tetragonal TaW2Ge in P42/mmc by r2SCAN meta-GGA => atomic volume 16 Å³/atom
cubic Mn3Be in Pm-3n by revTPSS => atomic volume 10 Å³/atom
Ni2ZnGe in Fm-3m by r2SCAN meta-GGA => shear modulus μ 42 GPa, elastic modulus (E) 117 GPa
monoclinic SrZrSi in P2/m by r2SCAN meta-GGA => atomic volume 29 Å³/atom
HfFeSi3 in Immm by r2SCAN meta-GGA => net spin moment 0.0 μ_B/atom
cubic Nb6NiAl in Pm-3, (1 1 1) face by r2SCAN meta-GGA => work function φ 3.9 eV
Y12MnCo4Pb in Immm by r2SCAN meta-GGA => atomic volume 25 Å³/atom
cubic germanium(IV) sulfide (GeS2) in Fd-3m, (1 0 0) face by r2SCAN meta-GGA => γ_surf 0.1 J/m^2
trigonal SrRu2O6 in P-31m, (0001) face by r2SCAN meta-GGA => ionisation energy 3.5 eV
tetragonal KBaHgSb in P4/nmm by HSE06 hybrid DFT => calculated minimum direct energy gap 1.46 eV, calculated E_g (with SOC) 1.12 eV
tetragonal CsCrAs in P4/nmm by r2SCAN meta-GGA => atomic volume 29 Å³/atom
Ba2MnF7 in P21/c by r²SCAN+U (remark: the magnetic order is undecided) => largest local moment 3.29 μ_B, saturation magnetization 0.27 T, magnetic energy difference ΔE = E_other − E_FM (lowest-energy other order) 0.0 meV per magnetic atom
CuMnO3 in P1 by r²SCAN+U => mass per unit volume 5.94 g/cc, E_hull (compound itself excluded from the hull) 82 meV/atom
trigonal Cs3AgI2 in P-3m1, (10-13) face by r2SCAN meta-GGA => γ_surf 0.1 J/m^2
tetragonal Sc6Fe16Si7 in I4/mmm by r2SCAN meta-GGA => compression modulus 127 GPa
monoclinic Ta3Te5 in P21/m, no spin by r²SCAN+rVV10 => heat of formation -0.4 eV per atom
triclinic Ni2InGaO5 in P-1 by r²SCAN+U => heat of formation -1.6 eV per atom
Fe2ZrO5 in C2/c by HSE06 hybrid DFT => calculated minimum direct energy gap 3.78 eV, calculated E_g (with SOC) 3.72 eV
monoclinic Ir2O3F in C2/m by r2SCAN meta-GGA => calculated energy gap 0.0 eV
tetragonal Hf5Fe2Cu in P4/mmm by r2SCAN meta-GGA => atomic volume 17 Å³/atom
monoclinic Hf3PtC2 in C2/m by r2SCAN meta-GGA => net spin moment 0.0 μ_B/atom
calomel (dimercury dichloride) by r2SCAN meta-GGA => heat of formation -0.7 eV per atom; vs lab value: formation enthalpy -265.4 kJ/mol for Hg2Cl2, or -0.6877 eV/atom (calomel, 298.15 K)
zinc-blende cobalt monoselenide by r²SCAN+rVV10 => mass per unit volume 5.54 g/cc, cohesion energy 4.12 eV per atom; vs lab value: CoSe (P63/mmc): cohesive energy 721 kJ/mol (heats of formation); CoSe (phase not stated): density 7.65 g/cm³ (hexagonal)
monoclinic RbNa(NO3)2 in Pc, start: r²SCAN by G0W0@r²SCAN => minimum direct gap from r²SCAN-based G₀W₀ 7.91 eV, direct QP gap minus fundamental QP gap (G_0W_0 from r2SCAN) 0.03 eV